DFT results

Task: estimate the DFT (PBEsol) result for trigonal NbWC [P3m1] (-0.5% [11-20] uniaxial strain).
Answer: unit-cell parameter a 3.077 Å, unit-cell edge length c 4.762 Å, ρ 12.32 g/cm^3, mean nearest-neighbour distance 2.130 Å, minimum first-shell coordination distance d_min of Nb 2.164 Å and longest Nb bond length in the first coordination shell 2.169 Å

Task: estimate the DFT (PBE) result for tetragonal Pb2HfTiO6 [P4mm].
Answer: lowest Γ-point phonon frequency excluding acoustic modes (imaginary reported as negative) 42.50 cm⁻¹, orientationally averaged electronic relative permittivity εr,∞ 6.268, static refractive index n(0) averaged over directions 2.503 and refractive index difference ne − no -0.090

Q: What does PBE0@PBE give for Mg3ZnSe4 [C2/m]?
A: The calculated smallest valence-to-conduction band gap at the same k-point is 2.708 eV.

Task: estimate the PBE+D3(BJ) result for Sb2Te3 [R-3m] (+1% biaxial strain in the (0001) plane).
Answer: energy relative to the unstrained structure 1.335 meV atom⁻¹ and mean in-plane normal stress in the tension-positive convention 0.685 GPa